Simulation summary

| formula | theory | remark | base-10 logarithm of the tunnel current density at breakdown [A/cm²] |
|---|---|---|---|
| 10 µm of 3C-C, doped to 8e15 cm⁻³ | VASP (PBE) | an upper limit | -20 |
| 3C-BN (3.3 µm thick, doping 7e15 cm⁻³) | Band-to-band tunnelling model with HSE06 gap and PBE momentum matrix elements | an upper limit | -20 |
| Ga₂AsP region 0.7 µm thick with a doping level of 5 × 10¹⁵ cm⁻³ | VASP (mBJ) | an upper limit | -20 |
| 0.6 µm of AlAs, doped to 1e15 cm⁻³ | VASP (mBJ) | an upper limit | -20 |